{"formula": "trigonal TaNbMo2Co8", "sg": "No. 156", "case": "+1% uniaxial strain along [1-100]", "xc": "DFT (PBEsol)", "average transverse strain [%]": -0.269}
{"formula": "orthorhombic MgSO4 (anhydrous magnesium sulfate)", "sg": "No. 63", "case": "-0.75% uniaxial strain along [010]", "xc": "DFT (PBEsol)", "remark": "doubtful", "m_h* (harmonic average over directions) [m_e]": 2.081}
{"formula": "cubic Tl3VSe4", "sg": "No. 217", "xc": "HSE06 hybrid DFT", "computed lowest direct bandgap [eV]": 2.427}
{"formula": "orthorhombic MoO3 (molybdic anhydride)", "sg": "No. 33", "case": "+0.75% shear strain between [001] and [010]", "xc": "PET-MAD-S 1.6 (machine-learned potential)", "strain energy [meV per atom]": 0.141, "τ [GPa]": 0.421}
{"formula": "RuCo2Cu", "sg": "Imm2", "case": "-4.5% uniaxial strain along [010]", "xc": "DFT-LDA", "magnetization M [μB/atom]": 0.6}
{"formula": "InAlGa2O6", "sg": "Cm", "xc": "r2SCAN meta-GGA", "remark": "doubtful", "b lattice parameter [Å]": 3.113, "c-axis lattice parameter [Å]": 6.631, "⟨d_NN⟩ [Å]": 1.860, "distance from indium to the closest atom in its first coordination shell [Å]": 2.092, "distance from In to its farthest first-shell neighbor [Å]": 2.157}
{"formula": "gamma-CuI", "sg": "F-43m", "case": "-1.5% biaxial strain in the (111) plane", "experiment": "unstrained CuI (γ, zincblende, F-43m): electron mass 0.3 m_e", "xc": "DFT-LDA", "m_e* [m_e]": 0.13}
{"formula": "hexagonal CuNi", "sg": "No. 187", "case": "at 7.5 GPa", "xc": "DFT (PBEsol)", "computed E_gap [eV]": 0.0}
{"formula": "trigonal HgZn3Se4", "sg": "No. 156", "xc": "PET-OMAD-S (machine-learned potential)", "lowest zone-center optical phonon frequency (negative if imaginary) [cm⁻¹]": 24.99}
{"formula": "monoclinic Fe3Co8Pd", "sg": "No. 10", "case": "-1% biaxial strain in the (010) plane", "xc": "PET-OMat-S (machine-learned potential)", "volume per atom [Å³ per atom]": 11}
{"formula": "orthorhombic LiAlNbP3", "sg": "No. 40", "xc": "DFT (PBEsol)", "remark": "doubtful: the average over energy may be far from the value at the Fermi level itself, and can even change the other way", "N(E) within ~0.4 eV of E_F [states/eV per atom]": 0.326}
{"formula": "monoclinic TaNbO5", "sg": "No. 6", "case": "+1% uniaxial strain along [001]", "xc": "HSE06@PBE", "computed E_gap [eV]": 3.7}